Calculated properties

MgZn3Se3Te(11-20) [P3m1, #156], 4.1 Å thin film by HISS -> computed bandgap energy 4.03 eV
HfPd4Zn5 [P4/mmm, #123] by PET-MAD-S 1.6 (machine-learned potential) -> bulk modulus B 129 GPa
Cs2KRhF6(110) [Fm-3m, #225], 6.4 Å thin film by PBEsol -> electron affinity χ 2.25 eV
MgNi2Cu3 [R-3m], (0001) surface, 18.8 Å film by PBEsol (remark: doubtful) -> D(E) averaged from about 0.2 eV below to about 0.2 eV above EF 0.694 states/eV per atom
MgPbSSe [P2/m, #10], neutral point defect Pb_S, calculated in a cell of 32 atoms by MGGAC -> net μ_spin per cell 1.983 μB, maximum site-projected spin moment 0.492 μB
LaPtGeSi [P21/m], Pb substituting for Ge, 1 in 8 by r²SCAN -> D(E) averaged from about 0.4 eV below to about 0.4 eV above EF 0.341 states/eV per atom
A15 Mo3Sn [Pm-3n], Au substituting for Mo, 1 in 24 by PBEsol -> D(E) averaged from about 0.4 eV below to about 0.4 eV above EF 0.623 states/eV per atom
Rb2ZrBr6 [I4/m, #87] by r²SCAN -> lattice parameter a 7.563 Å, lattice parameter c 10.97 Å
Sc6BSe5 [C2/m, #12], neutral point defect V_Se (site 3 of 3), calculated in a cell of 36 atoms by PBEsol -> D(E) averaged from about 0.4 eV below to about 0.4 eV above EF 0.442 states/eV per atom
Ta11W(010) [Cmmm, #65], 13.9 Å thin film by HISS -> D(E) averaged from about 0.2 eV below to about 0.2 eV above EF 0.933 states/eV per atom
Sr2Ag4TeS3 [Amm2, #38] by BEEF-vdW -> atomic volume 24.2 Å^3/atom
NbMoCo4(10-10) [P-3m1, #164], 12.1 Å thin film by HSEsol (remark: doubtful: it includes the strain energy of another functional's geometry) -> E_surf 2.83 J m-2
AuIn2 [Fm-3m], Ru substituting for In, 12.5% Ru by optB88-vdW (remark: doubtful) -> net μ_spin per cell 1.47 μB
K3YCl6 [R-3, #148] by PBEsol -> static k value 6.0
Ti5Sn3 [P63/mcm], Si substituting for Ti (8-fold site), 1 in 20 by r²SCAN -> D(E) averaged from about 0.4 eV below to about 0.4 eV above EF 0.825 states/eV per atom
InBiSe2 [R-3m], (10-10) surface, 8.5 Å film by HISS+SOC (remark: doubtful: it includes the strain energy of another functional's geometry) -> E_surf 0.30 J m-2
YSc2Hf3C3N3 [Cm, #8] by LDA -> D(E) averaged from about 0.4 eV below to about 0.4 eV above EF 0.137 states/eV per atom
CuGe2As3 [Imm2], (010) surface, 17.7 Å film by HSE06 (remark: doubtful: it includes the strain energy of another functional's geometry) -> E_surf 0.73 J m-2
Mn5Ir(10-10) [P-62m, #189], 7.6 Å thin film by OFR2 (remark: doubtful: it includes the strain energy of another functional's geometry) -> E_surf 3.38 J m-2
InP(001) [P4_2/mnm, #136], 10.4 Å thin film by HISS -> computed Eg^dir 1.724 eV [measured: bulk InP (zincblende, F-43m): band gap 1.41 eV (0 K)]
Mg2SiO4 [Cmc2_1, #36], point defect W_Si, 1 out of 10 by r2SCAN+D3(BJ) (remark: doubtful: the run may have ended in a false, metastable or unconverged electronic or spin state) -> net μ_spin per cell 2 μB, maximum site-projected spin moment 0.950 μB
HfSeHBr [R3m], sheet, 2 layers by HSE06+D3(BJ) -> computed bandgap energy 1.67 eV
Ti8C5 [R-3m, #166], point defect Zn_Ti (3-fold site), 1 out of 16 by PET-OMat-S (machine-learned potential) -> substitution energy E_sub 1.88 eV
CuNiP [F-43m], Co substituting for Ni, 1 in 8 by mBEEF -> D(E) averaged from about 0.4 eV below to about 0.4 eV above EF 0.587 states/eV per atom